Computed values

According to HSE, Sr2Sn4Sb3As (space group Cm, monoclinic) has a theoretical minimum direct band gap of 0.380 eV.
Measurements on unstrained Pb3O4 (P42/mbc) find a static permittivity of 17.8. According to GGA-PBEsol, Pb3O4 (space group Pbam) (+0.75% biaxial strain in the (100) plane) has a total (electronic + ionic) dielectric constant of 27.2.